Calculated properties

Formula  Space group  System  Method  Result
SrCdF4  Cmc21  -  DD-r2SCANH  calculated band-gap energy 8.93 eV
CdZn₂HgSSe₃  Cm  -  DFT (PBEsol)  directionally averaged hole effective mass (harmonic mean) 0.110 m_e; Voigt–Reuss–Hill shear modulus 21.36 GPa; Hill Young's modulus EH 57.30 GPa; Γ-point frequency of the computational cell's topmost phonon branch 270.3 1/cm; excess enthalpy over a mechanical mixture of Cm HgZn₃SSe₃ and Cm HgCd₃SSe₃ 6.527 meV atom⁻¹; Poisson's ratio (Voigt–Reuss–Hill average) 0.341
Zr6NiGa2  P-62m  -  HSE12  V/N 19.9 Å^3/atom
La3YS6  P3m1  -1.5% biaxial strain in the (11-20) plane  DFT (PBEsol)  lowest optical-branch frequency at the BZ center (negative for an imaginary mode) 59.80 1/cm; one-third of the trace of the high-frequency dielectric tensor 7.522; static refractive index n(0) averaged over directions 2.743